First-principles data

compound, symmetry, case, functional, remark, result
SrSiO₃, "Pna2₁, no. 33", "point defect Sb_Si, 1 out of 8", GGA-PBEsol, -, net spin magnetic moment per cell 1 μB; maximum spin magnetic moment on a single atom 0.255 μB
SbSeBr, "P3m1, no. 156", -, rVV10, -, bulk elastic modulus 28 GPa
CoMnS3, P21/m, "(010) surface, 6.5 Å film", PET-OMat-S (machine-learned potential), -, surface energy 0.63 J/m^2
Mn2Bi3, -, "(0001) film, about 9 Å thick, with Re for the outermost Mn", r²SCAN, doubtful, computed band gap E_g 0.00 eV
Sc₂CoAl₈, "P4/mmm, no. 123", "neutral point defect Alᵢ, 33-atom supercell", r²SCAN, -, electronic density of states near the Fermi level (within about 0.4 eV) 0.345 states/eV per atom
TiSiO₄, "F-43m, no. 216", "neutral point defect Si_Ti, 24-atom supercell", r²SCAN, -, mean outward relaxation of the nearest neighbours around the defect -0.160 angstrom; maximum host-atom displacement 0.160 angstrom
TiMoC, "R3m, no. 160", "(11-20) facet, t_film = 6.0 Å", r2SCAN+SOC, -, surface energy 3.20 J/m^2
ScZr8, P6/mmm, "(10-10) surface, 7.4 Å film", r²SCAN, -, computed band gap E_g 0.00 eV
NiAg4Al5, Pm, "neutral Ni-on-Al antisite (site 1 of 5), 40-atom cell, from the pure elements", GGA-PBEsol, -, defect formation energy -0.38 eV
BaSrZnP₂, "Cmc2₁, no. 36", "(100) facet, t_film = 8.5 Å", r²SCAN, -, surface energy 0.84 J/m^2
AgSn₄, "C2/m, no. 12", "neutral point defect v_Ag, Sn-rich environment, 30 atoms per supercell", SCAN+rVV10, doubtful: it includes the strain energy of another functional's geometry, defect formation energy 0.60 eV
Hf₃Zr₃TiN₈, "R-3m, no. 166", "neutral point defect v_N (6-fold site), 60-atom supercell", r²SCAN, -, mean outward relaxation of the nearest neighbours around the defect 0.041 angstrom; maximum host-atom displacement 0.048 angstrom
Mn₄Co₈GaSi₃, "R-3m, no. 166", "neutral point defect v_Co (site 3 of 4), 48-atom supercell", GGA-PBEsol, -, mean outward relaxation of the nearest neighbours around the defect -0.038 angstrom; maximum host-atom displacement 0.126 angstrom
CoIn₈, "P-62m, no. 189", "(10-10) facet, t_film = 6.7 Å", HSE, -, E_vac − E_F 4.31 eV
In₃Te₂SeS, "P-1, no. 2", -, DFT-LDA, -, electronic density of states near the Fermi level (within about 0.4 eV) 0.260 states/eV per atom
MnFeCoPd, "P4mm, no. 99", "(110) facet, t_film = 3.8 Å", r²SCAN, -, surface energy 1.79 J/m^2